crystal; space group; theory; remark; result
hexagonal ordered Zr0.5Ti0.5Al3; P-6m2; PET-OMat-S (machine-learned potential); -; "elastic constant C44 64.17 GPa; Poisson's ratio (Hill average) 0.257; longitudinal speed of sound in a polycrystal 6.803 km/s; transverse speed of sound in a polycrystal 3.892 km/s; elastic Debye temperature 503.3 K"
SrPt2ZnCd; I-4m2; PET-OMAD-S (machine-learned potential); -; "elastic constant C44 25.20 GPa; Poisson's ratio (Hill average) 0.384; longitudinal speed of sound in a polycrystal 3.429 km/s; transverse speed of sound in a polycrystal 1.488 km/s; elastic Debye temperature 182.1 K"
trigonal BeMn3Te4; P3m1; SevenNet-0 (machine-learned potential); not the ground state; "elastic constant C44 7.83 GPa; Poisson's ratio (Hill average) 0.386; longitudinal speed of sound in a polycrystal 3.458 km/s; transverse speed of sound in a polycrystal 1.488 km/s; elastic Debye temperature 161.3 K"
rhombohedral ordered In0.4Al0.6P; R-3m; MACE-MPA-0 (machine-learned potential); -; "elastic constant C44 49.83 GPa; Poisson's ratio (Hill average) 0.297; longitudinal speed of sound in a polycrystal 6.141 km/s; transverse speed of sound in a polycrystal 3.300 km/s; elastic Debye temperature 417.8 K"
tetragonal SrYAg2; P4/mmm; PET-OMAD-S (machine-learned potential); -; "elastic constant C44 20.42 GPa; Poisson's ratio (Hill average) 0.293; longitudinal speed of sound in a polycrystal 3.393 km/s; transverse speed of sound in a polycrystal 1.836 km/s; elastic Debye temperature 207.1 K"
hexagonal ordered Ba0.5Sr0.5As; P-6m2; PET-OMAD-S (machine-learned potential); -; "elastic constant C44 23.20 GPa; Poisson's ratio (Hill average) 0.267; longitudinal speed of sound in a polycrystal 3.597 km/s; transverse speed of sound in a polycrystal 2.027 km/s; elastic Debye temperature 210.3 K"
tetragonal ScPdIn5; P4/mmm; PET-OMAD-S (machine-learned potential); -; "elastic constant C44 21.77 GPa; Poisson's ratio (Hill average) 0.351; longitudinal speed of sound in a polycrystal 3.621 km/s; transverse speed of sound in a polycrystal 1.737 km/s; elastic Debye temperature 208.2 K"
tetragonal Mg2SiTe4; I-42m; PET-MAD-S 1.6 (machine-learned potential); -; "elastic constant C44 17.07 GPa; Poisson's ratio (Hill average) 0.306; longitudinal speed of sound in a polycrystal 3.099 km/s; transverse speed of sound in a polycrystal 1.637 km/s; elastic Debye temperature 167.1 K"
tetragonal ordered Hg0.5Zn0.5SiP2; I-4; PET-MAD-S 1.6+D3(BJ) (machine-learned potential); -; "elastic constant C44 62.70 GPa; Poisson's ratio (Hill average) 0.263; longitudinal speed of sound in a polycrystal 5.602 km/s; transverse speed of sound in a polycrystal 3.176 km/s; elastic Debye temperature 389.5 K"
hexagonal BaCuP; P-6m2; PET-OMAD-S (machine-learned potential); -; "elastic constant C44 28.12 GPa; Poisson's ratio (Hill average) 0.262; longitudinal speed of sound in a polycrystal 4.275 km/s; transverse speed of sound in a polycrystal 2.429 km/s; elastic Debye temperature 284.9 K"
trigonal ScGa4AlP6; P3m1; HISS; doubtful: the cell is unstable against strain in DFT; "elastic constant C44 0.43 GPa; Poisson's ratio (Hill average) 0.408"
scheelite-type YAsO4; I41/a; MACE-MPA-0 (machine-learned potential); -; "elastic constant C44 56.39 GPa; Poisson's ratio (Hill average) 0.310; longitudinal speed of sound in a polycrystal 6.621 km/s; transverse speed of sound in a polycrystal 3.473 km/s; elastic Debye temperature 502.3 K"
rhombohedral SrRhCl6; R-3m; r²SCAN; doubtful: it relaxed to a cell whose proportions differ from the given one's by over 8%; "elastic constant C44 15.60 GPa; largest spin moment on one atom 0.529 μB"
rhombohedral NiCuAl2; R3m; PET-OMat-S (machine-learned potential); -; "elastic constant C44 47.85 GPa; Poisson's ratio (Hill average) 0.332; longitudinal speed of sound in a polycrystal 5.707 km/s; transverse speed of sound in a polycrystal 2.859 km/s; elastic Debye temperature 402.3 K"
rhombohedral MgLu2GeO6; R-3; PET-OMat-S (machine-learned potential); -; "elastic constant C44 64.70 GPa; Poisson's ratio (Hill average) 0.234; longitudinal speed of sound in a polycrystal 5.304 km/s; transverse speed of sound in a polycrystal 3.127 km/s; elastic Debye temperature 459.8 K"
hexagonal CaScS2; P63/mmc; PET-OMAD-S (machine-learned potential); -; "elastic constant C44 55.54 GPa; Poisson's ratio (Hill average) 0.261; longitudinal speed of sound in a polycrystal 6.657 km/s; transverse speed of sound in a polycrystal 3.784 km/s; elastic Debye temperature 467.5 K"
tetragonal Cs2MgI4; I4/mmm; PBEsol; -; "elastic constant C44 2.39 GPa; highest zone-centre vibration of the computed cell 189.8 cm⁻¹; Poisson's ratio (Hill average) 0.325"
tetragonal MgSeO4; I-4; MACE-MPA-0 (machine-learned potential); -; "elastic constant C44 6.65 GPa; Poisson's ratio (Hill average) 0.262; longitudinal speed of sound in a polycrystal 3.245 km/s; transverse speed of sound in a polycrystal 1.843 km/s; elastic Debye temperature 226.2 K"
hexagonal ScV3B8; P6/mmm; PET-OMat-S (machine-learned potential); -; "elastic constant C44 219.0 GPa; Poisson's ratio (Hill average) 0.145; longitudinal speed of sound in a polycrystal 10.85 km/s; transverse speed of sound in a polycrystal 6.995 km/s; elastic Debye temperature 1127 K"
trigonal ordered Ba0.5Ca0.5AgZn; P-3m1; PET-MAD-S 1.6 (machine-learned potential); -; "elastic constant C44 14.66 GPa; Poisson's ratio (Hill average) 0.338; longitudinal speed of sound in a polycrystal 3.239 km/s; transverse speed of sound in a polycrystal 1.602 km/s; elastic Debye temperature 182.2 K"
trigonal B2Al4P3As3; P3m1; PET-OMAD-S (machine-learned potential); -; "elastic constant C44 38.17 GPa; Poisson's ratio (Hill average) 0.285; Vickers hardness (empirical estimate) 6.464 GPa; longitudinal speed of sound in a polycrystal 6.522 km/s; transverse speed of sound in a polycrystal 3.575 km/s; elastic Debye temperature 448.9 K"
SnZnTe2; P3m1; LDA; -; "elastic constant C44 7.49 GPa; Poisson's ratio (Hill average) 0.306"
BePbZn2S4; I-42m; PBEsol; -; elastic constant C44 19.72 GPa
trigonal Cs3F2Br; P-3m1; SevenNet-0+D3(BJ) (machine-learned potential); -; "elastic constant C44 10.66 GPa; Poisson's ratio (Hill average) 0.279; longitudinal speed of sound in a polycrystal 2.622 km/s; transverse speed of sound in a polycrystal 1.452 km/s; elastic Debye temperature 149.8 K"
KScS2; P-3m1; PET-MAD-S 1.6+D3(BJ) (machine-learned potential); -; "elastic constant C44 29.41 GPa; Poisson's ratio (Hill average) 0.231; longitudinal speed of sound in a polycrystal 6.016 km/s; transverse speed of sound in a polycrystal 3.560 km/s; elastic Debye temperature 414.1 K"
tetragonal SrRu2SiP; I4mm; PET-OMat-S (machine-learned potential); -; "elastic constant C44 60.99 GPa; Poisson's ratio (Hill average) 0.174; longitudinal speed of sound in a polycrystal 5.130 km/s; transverse speed of sound in a polycrystal 3.223 km/s; elastic Debye temperature 401.4 K"
In2Ga5AlP8; P3m1; PET-MAD-S 1.6 (machine-learned potential); -; "elastic constant C44 35.44 GPa; Poisson's ratio (Hill average) 0.259; Vickers hardness (empirical estimate) 6.575 GPa; longitudinal speed of sound in a polycrystal 5.717 km/s; transverse speed of sound in a polycrystal 3.262 km/s; elastic Debye temperature 387.3 K"
rhombohedral ordered CdS0.75Se0.125Te0.125; R3m; PET-OMat-S (machine-learned potential); -; "elastic constant C44 14.46 GPa; Poisson's ratio (Hill average) 0.348; longitudinal speed of sound in a polycrystal 3.807 km/s; transverse speed of sound in a polycrystal 1.838 km/s; elastic Debye temperature 203.2 K"
trigonal MgZn2Se3; P31m; PET-OMAD-S+D3(BJ) (machine-learned potential); -; "elastic constant C44 16.43 GPa; Poisson's ratio (Hill average) 0.351; longitudinal speed of sound in a polycrystal 4.282 km/s; transverse speed of sound in a polycrystal 2.051 km/s; elastic Debye temperature 242.0 K"
BaGeTe2; R-3m; PET-MAD-S 1.6 (machine-learned potential); -; "elastic constant C44 35.61 GPa; Poisson's ratio (Hill average) 0.272; longitudinal speed of sound in a polycrystal 3.597 km/s; transverse speed of sound in a polycrystal 2.013 km/s; elastic Debye temperature 204.1 K"
tetragonal AgCuCdGeSe4; I-4; PBEsol; -; "elastic constant C44 26.87 GPa; Poisson's ratio (Hill average) 0.359; longitudinal speed of sound in a polycrystal 3.868 km/s; transverse speed of sound in a polycrystal 1.815 km/s; elastic Debye temperature 210.7 K"
trigonal BaLaCu2As2; P-3m1; PET-OMat-S (machine-learned potential); -; "elastic constant C44 35.48 GPa; Poisson's ratio (Hill average) 0.248; longitudinal speed of sound in a polycrystal 4.193 km/s; transverse speed of sound in a polycrystal 2.426 km/s; elastic Debye temperature 279.6 K"